gas-phase abstraction Cu(P(CH3)3)Cp + Cl → Cu(P(CH2)(CH3)2)Cp + HCl
functional: PBE0-D3(BJ)//ωB97X-D3(BJ)
remark: the same calculation in ωB97M-V missed its lab check on transition metals' reaction enthalpies
ΔrH(298 K): -18.2 kJ mol⁻¹

Na atom dissolved interstitially in amorphous GeS2, midgap Fermi level
functional: PBEsol on r²SCAN geometries
remark: not checked against measurements; a learned potential made the glass; the cell was lower at charge 0, which isn't counted; the guest binds to a flaw of the glass in some cells
ground-state charge state: 1 e

O vacancy in the near-interface region of SiO2 on strained Si0.5Ge0.5(001) (matched to Si), 0.9 Å into the Si0.5Ge0.5 from interface 1, total charge 0, reaction: among the atoms of Si-Si + NH3, a step that breaks N-H and forms Si-H
functional: HISS
remark: one path at one site in one model; a more direct path may be much lower; not checked against measurements
forward reaction barrier: 0.40 eV
reverse activation energy: 0.98 eV

Cu substituting for Ni at the Σ7 (321)[-111] symmetric tilt grain boundary in CsCl-type NiAl, 1.09 solute atoms per nm²
functional: RPBE
remark: not checked against measurements
segregation energy relative to the equivalent site in bulk NiAl (negative if bound), most stable site: -0.28 eV

c-boron nitride, H_i–V_B complex, charge -1, C1 but nearly C3v symmetry, local vibrational mode: the 2nd highest of 2, a bend or wag of H across its bond to N
functional: RPBE at r²SCAN's lattice
remark: may lie within the host's longitudinal optical band
mode frequency (harmonic): 1291 cm^-1

indium phosphide (No. 216), ordered alloy formed by replacing 1 out of every 8 In atoms with Mg, In7MgP8 (F-43m), uncharged cell, stretched in the [111] direction with all other strains free to relax
functional: RPBE
true stress at 15% tensile strain: 9.18 GPa
true stress at 16.2% tensile strain: 9.05 GPa
true stress at 17.5% tensile strain: 7.63 GPa

zinc-blende GaAs (F-43m), interstitial N, charge +1, Cs symmetry, local vibrational mode: the highest of 3, mainly a stretch of Ga-N
functional: r²SCAN
remark: the structure may be metastable in r2SCAN
proportion of the vibrational mode's kinetic energy localised on the nitrogen of the defect: 0.89
fractional contribution to the mode kinetic energy from a Ga neighbour 1.86 Å away from the N of the defect: 0.10
tilt of the defect N atom's oscillation direction away from ⟨100⟩: 1 deg

the reaction Hf(NH3)Br2* → HfBr2* + NH3* on Hf/N-terminated HfN(100)
functional: harmonic transition-state theory on RPBE//rev-vdW-DF2
log10 of the forward rate constant in s⁻¹ at 200 °C: 4.6
log10 of the forward rate constant in s⁻¹ at 300 °C: 6.0
log10 of the forward rate constant in s⁻¹ at 400 °C: 7.1
log10(k_rev/s⁻¹) at 300 °C, per site at unit coverages: 6.4

HZO (No. 7), Ta_Hf–La_Hf complex, polar orthorhombic phase, Hf and Zr in alternate (001) planes, charge +1, spin 1/2, about C1 symmetry, nucleus: Zr with 7 O at 2.03 to 2.29 Å, 4.03 Å from the atom with the most spin
functional: HSE
remark: a lower, rearranged state exists; the isotropic part is numerically unsure by about 3 MHz; the isotropic part lacks core polarization
⁹¹Zr hyperfine interaction tensor eigenvalue closest to zero: -8.54 MHz
A(⁹¹Zr) principal value (middle in magnitude): -8.73 MHz
⁹¹Zr principal hyperfine coupling constant of largest magnitude: -24.8 MHz

amorphous HfO2 on amorphous Al2O3, O atom (bonded to 1 H at 1.02 Å and 2 Al at 1.77 to 1.83 Å; bonded to the added H; 4.1 Å into the amorphous Al2O3 from the interface) at interstitial H (charge +1; 4.9 Å into the amorphous Al2O3 from the interface) in a stack
functional: PBEsol ΔSCF on HSE06 geometries
remark: atoms' shifts narrowly missed their lab check; one small model of the interface
ΔEB(O 1s) relative to the same atom in the defect-free system: 1.38 eV
O 1s core-level shift in the initial-state approximation, with respect to the same atom in the absence of the defect: 1.17 eV
final-state term of ΔEB(O 1s) relative to the same atom in the defect-free model: 0.21 eV

gaseous Pt(MeCp)(CH3)(NH2)2
functional: ωB97X-D3(BJ)
net dipole moment: 1.97 D

O vacancy near the interface of orthorhombic HfO2(100) on amorphous SiO2, 0.3 Å from interface 1, on the orthorhombic HfO2 side
functional: TASK
remark: one site in one model; shallow levels aren't counted
stable charge state with the Fermi level at the VBM of orthorhombic HfO2: 2 e
stable charge state with the Fermi level at the CBM of orthorhombic HfO2: -2 e

silicon, Cr_i–B_Si complex, charge +1, Cs but nearly C3v symmetry, local vibrational mode: the highest of 2
functional: r²SCAN
remark: a nearby empty level may soften the modes too much
mode frequency (harmonic): 652 cm^-1
harmonic vibrational frequency (64-site supercell, single k-point): 648 cm^-1
harmonic LVM frequency for ¹⁰B instead of ¹¹B at the defect B site: 680 cm^-1
harmonic wavenumber for ²⁸Si → ³⁰Si substitution at a site 2.08 Å from the B atom of the defect: 650 cm^-1

pristine Ir(111), C atom (in CO; bonded to O, and to Ir of the surface; one of 2 alike) of reacted dicobalt hexacarbonyl tert-butylacetylene (split into C10H9Co2O4 (on Ir), 2 × CO (on Ir) and H (on Ir)), coverage 0.63 × 10¹⁴ cm⁻²
functional: r²SCAN ΔSCF on r²SCAN+rVV10 geometries
remark: its lab check passed, but had no case like this; other products may be lower
C 1s core-level binding energy relative to EF (calibrated against one experimental peak): 286.27 eV

nickel disilicide (No. 225), indium diffusion by exchange with a vacancy, substitutional on the Si site, paired with V_Si
functional: r²SCAN
remark: this method missed its lab check; an upper bound
activation energy of diffusion at a fixed vacancy concentration: 1.20 eV

the reaction 3 HfBr4(g) + 9/2 N2H4(g) → Hf3N4(s) + 3/2 N2(g) + 12 HBr(g) + 2 NH3(g)
functional: r²SCAN+rVV10//rev-vdW-DF2
remark: this method missed its lab check, putting depositions too far uphill
ZPE-uncorrected reaction energy (electronic energies only): 2.16 eV
Gibbs free energy change at 200 °C for gaseous reactants and products each at 1 bar: -4.09 eV
Gibbs free energy change at 300 °C for gaseous reactants and products each at 1 bar: -5.05 eV
Gibbs free energy change at 400 °C for gaseous reactants and products each at 1 bar: -6.01 eV